Calculated properties

## tetragonal BMo, at 6 GPa
r2SCAN results
change in volume: -1.769 %